First-principles data

At the r²SCAN ΔSCF on HSE06 geometries level, an O atom (bonded to 3 Zn at 1.96 to 2.04 Å and 1 In at 2.14 Å; 2.9 Å from the defect's centre; 2.8 Å into the amorphous InGaZn4O7 from the interface) at an O vacancy with added N (charge 0; spin moment 1 μB; 2.2 Å into the amorphous InGaZn4O7 from the interface) in a stack of amorphous Al2O3 on amorphous InGaZn4O7 (remark: atoms' shifts narrowly missed their lab check; one small model of the interface; the mean of any spin-split line) shows an O 1s binding energy shift relative to the average inside the defect-free amorphous InGaZn$_4$O$_7$ of -0.46 eV.
According to PBEsol ΔSCF on r²SCAN+rVV10 geometries, an O atom (in C5HF6O2; bonded to C; accepting 2 H bonds from O) of reacted hexafluoroacetylacetone (enol) (split into C5HF6O2 (on Hf) and H (on O)) on OH-terminated m-HfO$_2$(001) (7.6 bridging OH nm⁻²) (θ = 0.95 nm⁻²) (remark: not checked against measurements; other products may be lower) has an O 1s binding energy shift with respect to O bonded to C in Hhfac vapor of -2.02 eV.
At the HSE06 ΔSCF on r²SCAN+rVV10 geometries level, an O atom (in CH4GaO; bonded to H and Ga, and to Ga of the surface; accepting an H bond from O) of the adsorbed product of the step O-GaMe2* + H2O → O-GaMe(OH)* + CH4 (earlier: GaMe3 binds at O-H and loses Me as CH4) on OH-terminated β-Ga$_2$O$_3$(010) with 5.8 terminal and 5.8 bridging hydroxyls per nm² (θ = 0.73 nm⁻²) (remark: not checked against measurements; the product may have lower forms) shows an O 1s binding energy shift relative to O bonded to 2 H in gas-phase H$_2$O of -2.62 eV.
According to LAK ΔSCF on r²SCAN geometries, an O atom (neighbours Ga at 1.85 Å (which has 4 O), Ga at 1.91 Å (4 O), Ga at 1.96 Å (4 O); 2.23 Å from the defect) at an O vacancy (charge +2; the missing O was bonded to 3 Ga; nearest metals Ga at 1.8 Å, Ga at 2.3 Å, Ga at 2.4 Å, Ga at 2.5 Å and In at 3.5 Å) in amorphous oxide of In and Ga in the atomic ratio 1:5 (remark: not checked against measurements; a learned potential made the glass; without the cell's charged background, about 0.2 eV higher per unit of positive charge) has an E$_B$(O 1s) − ⟨E$_B$(O 1s, defect-free film)⟩ of 1.17 eV.